First-principles data

## hexagonal gallium nitride, Be(Ga)-Be(Ga) pair, charge -1, spin 1/2, about Cs symmetry, nucleus: Ga with 4 N at 1.93 to 1.96 Å, 1.94 Å from the atom with the most spin, mean of 2 alike
r2SCAN on HSE06 geometries results
remark: the isotropic part lacks core polarization; in a test radical the isotropic part was over 25% off the all-electron value
isotropic ⁶⁹Ga hyperfine coupling a: -111 MHz
axial ⁶⁹Ga hyperfine coupling b (A∥ = a + 2b): 1.53 MHz